compound  space group  theory  result
cubic BiRuV  F-43m, No. 216  TASK  hole effective mass mh* harmonically averaged over directions 0.730 m_e
Ga2Te2S  Cc  DFT-PBEsol  hole effective mass mh* harmonically averaged over directions 0.371 m_e; polycrystalline shear modulus in the Voigt-Reuss-Hill approximation 15.79 GPa; modulus of elasticity (Hill average) 38.73 GPa; highest phonon frequency at q = 0 for the cell used in the calculation 345.3 cm-1; mixing energy relative to Ga2S3 and Ga2Te3 in the I41md structure -21.93 meV atom⁻¹; Voigt-Reuss-Hill Poisson ratio ν_VRH 0.226